rev-vdW-DF2//r2SCAN+rVV10 predicts that TaCl$_5$ on clean GaN(10$\bar{1}$0) (coverage 1.01 per nm², intact) (remark: not checked against measurements; partly dissociated, with a bond stretched by over 18%) has an adsorption energy (negative if bound) of -3.80 eV.
r2SCAN ΔSCF on r2SCAN+rVV10 geometries gives an O atom (in O2; bonded to O, and to Si of the surface) of reacted O2 (split into O (on N) and O (on Si)) on amorphous Si3N4 with 4.3 F and 4.3 NH per nm² (coverage 0.86 per nm²) (remark: its lab check passed, but had no case like this; one small patch, and a learned potential made the glass; the surface is metastable, as it has a lower form; other products may be lower; less sure, as electrons probably drifted into a level that the hole pulls down) a core-level O 1s binding energy (from the vacuum level of the adsorbate-free surface, calibrated to one measured line) of 536.22 eV.
HSE06 gives the $\mathrm{Y_{La}}$–$\mathrm{O_{i}}$ center in A-lanthanum oxide (charge -1, spin 1/2, about Cs symmetry, nucleus: La with 7 O at 2.28 to 2.77 Å, 4.65 Å from the atom with the most spin) (remark: this charge is never the stable one) a net spin on the atom (in its Voronoi cell) of 0.001 electrons, a net p spin on the atom (in its PAW sphere) of 0.001 electrons and a net d spin on the atom (in its PAW sphere) of 0.001 electrons.
transition-state theory on r2SCAN+rVV10 gives one Br guest atom on free-standing monolayer h-BN containing a four-atom pore (one N site and its three neighbours) whose 6 rim atoms each bear one H (remark: not checked against measurements; the atom probably desorbs more easily than it passes; rough, by a factor of ten or more; no tunnelling) a log10 of the rate of crossing the barrier through the sheet in s⁻¹ (from where it lands, 25 °C) of -18.9, a log10 of the prefactor for crossing the barrier through the sheet in s⁻¹ (from where it lands, 25 °C) of 11.3, a log10 of the rate of crossing the barrier through the sheet in s⁻¹ (from where it lands, 400 °C) of -2.0 and a log10 of the prefactor for crossing the barrier through the sheet in s⁻¹ (from where it lands, 400 °C) of 11.4.